## KOs2O5(OH) in Cc
r2SCAN+rVV10 results
highest magnetic moment on any atom: 0.93 μB
μ_0M_s: 0.00 T

## RbGd$_2$F$_7$ in C2/m, No. 12
PBE results
net magnetization: 0.0 μ_B/atom